Computed values

Formula	Case	Functional	Remark	Result
InGaZnO4 quenched into the amorphous state at 3 K ps⁻¹	In atom (bonded to 6 O; 3.94 Å from the defect) at interstitial H (charge -1; as H on metal; nearest metals Ga at 1.6 Å, Zn at 1.8 Å, Zn at 2.5 Å, Ga at 2.6 Å and Zn at 2.7 Å)	r2SCAN	such values missed their lab check, which had only other elements; a learned potential made the glass; usually not the lowest form at this charge	¹¹⁵In NMR quadrupolar coupling parameter C_Q -261 MHz; quadrupolar asymmetry parameter η_Q 0.72
gaseous RuCl2(NH2)⁻	triplet, anion of: amidodichlororuthenium	B2GP-PLYP-D3(BJ)//ωB97X-D3(BJ)	the singlet is spin-contaminated, so the true gap is probably about twice this	S–T gap E_singlet − E_triplet (without ZPVE) 0.40 eV
W(110) (clean surface)	reaction [C4H7O]* + Hf(OtBu)4 → OtBu* + [C4H7O]Hf(OtBu)3* (Hf(OtBu)4 = tetrakis(tert-butoxo)hafnium) at a full inhibitor layer of butanal (bound by butanal → C4H7O* + ½ H2; 4.0 per nm²), less one molecule per cell,, 1.48 nm² cell, gas at 10 Pa	transition-state theory on r2SCAN+rVV10	not checked against measurements; from a constrained structure, not a true saddle; with estimated vibrations	log10 of the attempt frequency for reaction from the adsorbed state in s⁻¹ at 250 °C 9.7; log k (base 10, k in s⁻¹) for the surface reaction from the adsorbed state at 250 °C -16.9
Ru(EtCp)(dmpd) adsorbed on Ru(10-11)	dmpd: 2,4-dimethylpentadienyl	rev-vdW-DF2	-	shortest adsorbate-to-substrate C–Ru bond distance 2.17 Å; r_max(Ru–C), adsorbate-internal bonds 2.43 Å; longest carbon-carbon bond length in the adsorbate 1.53 Å; intramolecular Ru–H bond length of the adsorbed species 1.98 Å